Compound & Case & Method & Mean d(O-Ru) of the bonds to the surface [Å] & Mean d(C-Ru) of the bonds to the surface [Å] & Mean net Bader charge of the largest adsorbed fragment per molecule [e] & Difference in cell dipole moment, inhibited minus uninhibited surface (positive if its positive end points outward) [e Å] \\
\hline
clean Ru(0001) surface & inhibitor layer of phenol (bound by phenol → C6H5O* + ½ H2), 1.57 nm² surface unit cell, packing density 0.6 molecules/nm² & r2SCAN+rVV10 & 2.09 & 2.29 & -0.70 & 0.43 \\